{"formula": "YGeS", "sg": "I4/mmm", "case": "Bi replacing Ge, 1 out of 10", "xc": "HSE", "remark": "doubtful: it includes the strain energy of another functional's geometry", "substitution energy E_sub [eV]": -0.27}
{"formula": "ScHfPt4Si2", "sg": "Amm2", "case": "neutral Hf vacancy, 32-atom cell", "xc": "GGA-PBEsol", "N(E) within ~0.4 eV of EF [states/eV per atom]": 0.335}
{"formula": "CdHgZn2Se4", "sg": "Pmm2", "case": "neutral Zn vacancy, relative to the pure elements, supercell of 32 atoms", "xc": "SevenNet-l3i5 (machine-learned potential)", "formation enthalpy [eV]": 2.46}
{"formula": "HfZr3C4", "sg": "R-3m", "case": "N substituting for C (next to 6 Zr), 1 in 16", "xc": "r²SCAN", "a-axis length [Å]": 3.314, "lattice constant c [Å]": 32.48, "doped-site bond distance d_avg, averaged over the 6 nearest neighbours [Å]": 2.352, "change in cell volume per atom [%]": -0.460}
{"formula": "MgIr2In", "sg": "P4/mmm", "case": "neutral Ir-on-In antisite, calculated in a cell of 32 atoms", "xc": "r2SCAN+SOC", "N(E) within ~0.4 eV of EF [states/eV per atom]": 0.432}
{"formula": "TaAu5", "sg": "P-62m", "case": "(10-10) slab, film 12.8 angstroms in thickness", "xc": "GGA-PBEsol", "vacuum work function [eV]": 5.27}
{"formula": "Be2Mg5ZnS8", "sg": "C2", "xc": "MACE-MPA-0 (machine-learned potential)", "heat of formation [eV atom⁻¹]": -1.22}
{"formula": "HfZrTi2As2", "sg": "I4mm", "xc": "GGA-PBEsol", "atomic volume [Å³ per atom]": 17.0}
{"formula": "Sc2TeSe", "sg": "R-3m", "xc": "PET-OMAD-S (machine-learned potential)", "heat of formation [eV atom⁻¹]": -1.46}
{"formula": "Ir3Rh", "case": "(111)-cut slab, ca. 9 Å thick, outermost rhodium exchanged for cobalt", "xc": "r²SCAN", "N(E) within ~0.2 eV of EF [states/eV per atom]": 1.110, "DOS spin polarization near EF [%]": 8.88, "largest local spin magnetic moment μ_spin [Bohr magnetons]": 2.080}
{"formula": "InGa3Se3S", "case": "neutral S vacancy in a sheet, 48-atom cell", "xc": "optB88-vdW", "ionization potential [eV]": 5.56}
{"formula": "Ge4C", "sg": "C2/m", "case": "(110) slab, film 7.2 angstroms in thickness", "xc": "GGA-PBEsol", "mean distance to the closest neighbouring atom [Å]": 2.074, "z_max − z_min of the slab's atomic positions [Å]": 7.249, "smallest interatomic separation [Å]": 1.981}
{"formula": "Mg3DyY2ZnSi2", "sg": "Amm2", "xc": "GGA-PBEsol", "atomic volume [Å³ per atom]": 21.1}
{"formula": "silver dichromate", "sg": "P-1", "case": "Pb replacing Ag (5-fold site), 1 out of 8", "xc": "DFT-LDA", "remark": "doubtful: it includes the strain energy of another functional's geometry", "substitution energy E_sub [eV]": -1.93}
{"formula": "Au7Cu2", "sg": "P-62m", "case": "(10-10) slab, film 6.7 angstroms in thickness", "xc": "vdW-DF-cx", "N(E) within ~0.2 eV of EF [states/eV per atom]": 0.279}
{"formula": "Fe13CoIr2", "sg": "P4/mmm", "xc": "PBEsol+SOC", "N(E) within ~0.4 eV of EF [states/eV per atom]": 0.826, "largest local spin magnetic moment μ_spin [Bohr magnetons]": 2.586, "magnitude of the largest atomic orbital magnetic moment [Bohr magnetons]": 0.083}